First-principles data

When an O vacancy with added F near the interface of SiO2 on Si0.75Ge0.25(001) strained to Si (1.8 Å into the a-SiO2 from interface 1) is calculated with HISS (remark: one site in one model; its depth differs with its charge; the same calculation in HSE06 missed its lab check), the ε(+1/0) − E_VBM, Si0.75Ge0.25 is 0.71 eV.